Computed values

- In3Ga3PSb5 (Cm): DFT (LDA) (remark: doubtful: it includes the strain energy of another functional's geometry) formation enthalpy -0.11 eV atom⁻¹
- Hf6TiN7 (I4/mmm): r²SCAN+D3(BJ)-ATM formation enthalpy -1.94 eV atom⁻¹